Simulation summary

With MACE-MPA-0 (machine-learned potential), we obtain for Ba2PbHf3O9 in P4/mmm a bulk elastic modulus of 166 GPa.
With PET-OMat-S (machine-learned potential), we obtain for CsLiSnN<sub>2</sub> in P-4m2 (remark: without LO-TO splitting) a highest optical phonon frequency at Γ of 510 1/cm.
Calculations on CdGeO<sub>2</sub> in P4mm (at a pressure of 1 GPa) with mBJ yield an orientationally averaged effective hole mass (harmonic average) of 0.997 m0.
Calculations on ordered Si<sub>0.5</sub>Ge<sub>2.5</sub>Sb<sub>4</sub> in Pm with r²SCAN yield an E<sub>f</sub> of 0.32 eV per atom.
Calculations on ordered Al<sub>0.75</sub>Ga<sub>0.25</sub>P in Cm (uniaxially strained by +1.2% along [010]) with GFN1-xTB (tight binding) yield a ΔE vs. the undeformed cell of 0.973 meV/atom and a uniaxial stress (tension positive) of 1.170 GPa.
With optB88-vdW, we obtain for Ta<sub>2</sub>NbCo<sub>9</sub> in P-3m1 a D(E) averaged from about 0.4 eV below to about 0.4 eV above E<sub>F</sub> of 1.004 states/eV per atom.
Calculations on LiSrZrNbO<sub>6</sub> in F-43m with r²SCAN yield a calculated VBM–CBM gap of 2.89 eV.
With PET-OMat-S (machine-learned potential), we obtain for a sheet of tungsten disulfide (+0.8% in-plane uniaxial strain perpendicular to the shortest lattice vector) a ΔE vs. the undeformed cell of 0.673 meV/atom and a 2D uniaxial stress σ (positive in tension) of 0.972 N/m.